First-principles data

When AgScSrTe₃ (#63) is calculated with r2SCAN+D3(BJ), the electron band mass is 0.68 m_0.
When CuPt-ordered Ga2AsSb (R3m) (+1.5% biaxial strain in the (0001) plane) is calculated with DFT (PBEsol), the average DOS within approximately ±0.2 eV of the Fermi level is 0.039 states/eV per atom, the E(ε) − E(0) is 4.543 meV/atom and the average in-plane stress (tensile positive) is 1.829 GPa.